| compound | theory | remark | result |
|---|---|---|---|
| Pm-3m BaMoO$_{3}$(100) with a Fm-3m Ag(100) overlayer | r2SCAN+rVV10 | - | work per unit area to separate the interface into two free surfaces 1.39 J m⁻²; smallest cross-interface atomic separation 2.45 angstrom; contact potential difference Φ(film) − Φ(substrate) 1.06 eV |
| F-43m ScAuSn(110) with a R-3m PtCoO$_{2}$(01-12) overlayer | r2SCAN+rVV10 | this method failed a lab check: work of separation | work per unit area to separate the interface into two free surfaces 3.06 J m⁻² |
| NiAl(110) on VC(001) (rock salt structure) | r2SCAN+rVV10 | - | reversible work per unit area to separate the interface into two free surfaces 2.14 J m⁻²; W$_{adh}$ (upper limit 2 × metal surface energy) 2.14 J m⁻²; contact angle θ 86.1 °; interfacial separation 1.85 angstrom |
| P63/mmc Ti2AlC(0001) on P-6m2 WC(10-11) | r2SCAN+rVV10 | - | work per unit area to separate the interface into two free surfaces 4.93 J m⁻²; smallest cross-interface atomic separation 2.33 angstrom; contact potential difference Φ(film) − Φ(substrate) 0.614 eV |
| P6$_{3}$/mmc MoTe$_{2}$(0001) with a R-3m SrCN$_{2}$(01-12) overlayer | r2SCAN+rVV10 | - | work per unit area to separate the interface into two free surfaces 0.343 J m⁻²; smallest cross-interface atomic separation 3.44 angstrom; interface dipole potential step ΔV -0.339 eV |
| Ru(0001)/TaN(10−10) (tungsten carbide type) stack | r2SCAN+rVV10 | - | reversible work per unit area to separate the interface into two free surfaces 2.80 J m⁻²; W$_{adh}$ (upper limit 2 × metal surface energy) 2.80 J m⁻²; contact angle θ 97.9 °; interfacial separation 1.97 angstrom |
| F-43m YPtSb(110) with an I-42d CuAlSe$_{2}$(110) overlayer, lattice match 2 | r2SCAN+rVV10 | - | work per unit area to separate the interface into two free surfaces 0.895 J m⁻²; smallest cross-interface atomic separation 2.47 angstrom; interface dipole potential step ΔV 1.16 eV |
| P4$_{2}$/mnm MgF$_{2}$(100) with a Pm-3m Rb$_{3}$AuO(110) overlayer | r2SCAN+rVV10 | - | work per unit area to separate the interface into two free surfaces 0.247 J m⁻²; smallest cross-interface atomic separation 2.85 angstrom; interface dipole potential step ΔV -1.24 eV |